Simulation summary

## InGaZnO4 (amorphous, low density, 5.24 g/cm³), O atom (bonded to 1 In and 2 Zn; 3.53 Å from the defect) at interstitial H (charge +1; as a hydroxyl; nearest metals Zn at 2.7 Å, Zn at 2.7 Å, Zn at 2.7 Å, Zn at 3.5 Å and In at 3.8 Å)
LAK on r2SCAN geometries results
remark: such values missed their lab check; a learned potential made the glass
¹⁷O C_Q: 4.43 MHz

## amorphous In-Ga-Zn oxide (In:Ga:Zn = 1:2:1), O atom (bonded to 2 In and 1 Ga; 3.17 Å from the defect) at interstitial H (charge -1; as a hydroxyl; nearest metals Ga at 2.4 Å, In at 2.5 Å, Ga at 3.0 Å, In at 3.3 Å and Ga at 3.3 Å)
HSE06 on r2SCAN geometries results
remark: such values missed their lab check; a learned potential made the glass; metals trap two of the electrons, and in HSE06 such forms are almost never as stable as charge +1; includes a lasting rearrangement of the glass
¹⁷O C_Q: 5.30 MHz

## non-crystalline In-Ga oxide of metal composition In:Ga = 1:1, O atom (bonded to 1 In and 2 Ga; 2.83 Å from the defect) at interstitial H (charge +1; as a hydroxyl; nearest metals In at 2.7 Å, Ga at 2.7 Å, In at 2.7 Å, Ga at 2.8 Å and In at 2.9 Å)
r²SCAN results
remark: such values missed their lab check; a learned potential made the glass; includes a lasting rearrangement of the glass
¹⁷O C_Q: 6.66 MHz
electric-field-gradient (EFG) asymmetry η: 0.17

## amorphous In-Ga-Zn oxide (In:Ga:Zn = 1:1:2), O atom (bonded to 2 In and 2 Zn; 3.17 Å from the defect) at an O vacancy holding two H (charge 0; as two H on metals; the missing O was bonded to 1 In, 1 Ga and 2 Zn; nearest metals In at 1.9 Å, Zn at 2.4 Å, Zn at 2.4 Å, Ga at 2.7 Å and Zn at 3.4 Å)
LAK on r2SCAN geometries results
remark: such values missed their lab check; a learned potential made the glass; includes a lasting rearrangement of the glass
¹⁷O C_Q: -2.74 MHz

## amorphous mixed oxide of indium, gallium and zinc in the atomic proportions 4:2:3, O atom (bonded to 2 Ga and 1 Zn; 2.55 Å from the defect) at an O vacancy holding one H (charge +1; as H on metal; the missing O was bonded to 2 In and 1 Ga; nearest metals Ga at 1.7 Å, In at 2.2 Å, In at 2.3 Å, Zn at 2.7 Å and Zn at 3.5 Å)
LAK on r2SCAN geometries results
remark: such values missed their lab check; a learned potential made the glass
¹⁷O C_Q: 3.34 MHz

## non-crystalline In-Zn oxide of metal composition In:Zn = 1:3, O atom (neighbours Zn at 1.90 Å (which has 4 O), Zn at 1.95 Å (4 O), Zn at 2.13 Å (4 O), In at 2.15 Å (6 O); 2.44 Å from the defect) at interstitial H (charge -1; as H on metal; nearest metals Zn at 1.7 Å, Zn at 1.7 Å, Zn at 2.6 Å, Zn at 2.6 Å and Zn at 2.7 Å)
r²SCAN results
remark: such values missed their lab check; a learned potential made the glass; usually not the lowest form at this charge
¹⁷O C_Q: -1.04 MHz
electric-field-gradient (EFG) asymmetry η: 0.59

## amorphous In-Ga-Zn oxide (In:Ga:Zn = 1:3:2), O atom (bonded to 2 Ga and 1 Zn at 1.82 to 1.98 Å), defect-free, quenched sample 4
HSE06 on r2SCAN geometries results
remark: such values missed their lab check; a learned potential made the glass
¹⁷O C_Q: 4.86 MHz